Simulation summary

| compound | system | theory | remark | ¹⁷O quadrupole coupling constant (C_Q) [MHz] | electric field gradient asymmetry parameter |
|---|---|---|---|---|---|
| InGaZnO4 in the amorphous phase | O atom (bonded to 1 In, 1 Ga and 2 Zn; 2.60 Å from the defect) at interstitial H (charge -1; as H on metal; nearest metals Ga at 1.6 Å, In at 2.5 Å, In at 2.8 Å, In at 3.1 Å and Ga at 3.2 Å) | r2SCAN | such values missed their lab check; a learned potential made the glass; usually not the lowest form at this charge; the sign means little, as η is near 1 | -1.94 | 0.96 |